DFT results

## orthorhombic Sr3Mg3In8 (space group Immm)
PET-OMat-S (machine-learned potential) results
polycrystalline shear modulus in the Voigt-Reuss-Hill approximation: 19.33 GPa
VRH Young's modulus: 48.89 GPa
Voigt-Reuss-Hill Poisson ratio ν_VRH: 0.265

## tetragonal LaZn3Al (space group I4mm)
SevenNet-l3i5 (machine-learned potential) results
polycrystalline shear modulus in the Voigt-Reuss-Hill approximation: 16.87 GPa
VRH Young's modulus: 46.25 GPa
C11: 82.41 GPa
C12: 37.13 GPa
C13: 55.00 GPa
C33: 80.93 GPa